First-principles data

Formula  System  Functional  Remark  Acid ionization constant (pK_a) at 25 °C
H⁺ release from aqueous [Bi(C2O4)(H2O)6]⁺ yielding dissolved [Bi(C2O4)(OH)(H2O)3] plus 2 H2O  ligand, in any protonation state: oxalate  r2SCAN-D4/SMD//B3LYP-D4 with 12 explicit outer waters  the same calculation in ωB97M-V/SMD missed its lab check; the method's mean absolute error on like measurements is 2.6 log units  5.1
acid ionization [Sn(H3SiO4)(OH)3(H2O)2](aq) ⇌ H⁺(aq) + [Sn(H3SiO4)(OH)4(H2O)]⁻(aq)  ligand, in any protonation state: silicate  LC-ωPBE-D3(BJ)/SMD//B3LYP-D4 with no outer waters and a literature proton hydration energy  the same calculation in ωB97M-V/SMD missed its lab check; the method's mean absolute error on like measurements is 4.1 log units  5.0
acid ionization [TiO(H2PO4)2(H2O)3](aq) ⇌ H⁺(aq) + [Ti(H2PO4)2(OH)3(H2O)]⁻(aq)  ligand, in any protonation state: phosphate  PBE0-D3(BJ)/SMD//B3LYP-D4 with 12 explicit outer waters  the same calculation in ωB97M-V/SMD missed its lab check; the method's mean absolute error on like measurements is 2.2 log units  0.4
acid ionization [Pt(C2O4)(H2O)2](aq) ⇌ H⁺(aq) + [Pt(C2O4)(OH)(H2O)]⁻(aq)  ligand, in any protonation state: oxalate  PBE0-D3(BJ)/SMD//B3LYP-D4 with 12 explicit outer waters  the same calculation in ωB97M-V/SMD missed its lab check; the method's mean absolute error on like measurements is 2.2 log units  4.8
the aqueous equilibrium [Au(C3H4N2)(H2O)3]³⁺ ⇌ [Au(C3H4N2)(OH)(H2O)2]²⁺ + H⁺  ligand, in any protonation state: imidazole  r2SCAN-D4/SMD//B3LYP-D4 with 12 explicit outer waters  the same calculation in ωB97M-V/SMD missed its lab check; the method's mean absolute error on like measurements is 2.6 log units  -2.4
deprotonation of [B(C3H3O4)(OH)2(H2O)] in water to give [B(C3H2O4)(OH)2]⁻, H2O and H⁺  ligand, in any protonation state: malonate  PBE0-D3(BJ)/SMD//B3LYP-D4 with 12 explicit outer waters  the same calculation in ωB97M-V/SMD missed its lab check; the method's mean absolute error on like measurements is 2.2 log units  -3.7
reaction [Te(C3H2O4)(OH)5]⁻(aq) ⇌ [TeO(C3H2O4)(OH)4]²⁻(aq) + H⁺(aq)  ligand, in any protonation state: malonate  PBE0-D3(BJ)/SMD//B3LYP-D4 with 12 explicit outer waters  the same calculation in ωB97M-V/SMD missed its lab check; the method's mean absolute error on like measurements is 2.2 log units  6.3